Computed values

Crystal & Space group & System & Method & Lattice constant a [Å] & Lattice parameter c [Å] & D_calc [g cm⁻³] & Average nearest-neighbor distance [Å] & d_min(O–first shell) [Å] & Distance from oxygen to the furthest atom in its first coordination sphere [Å] \\
\hline
Na2CoNiO4 & P-3m1 & -0.8% biaxial strain in the (0001) plane & DFT-PBEsol & 2.891 & 10.44 & 5.001 & 2.035 & 1.925 & 1.949 \\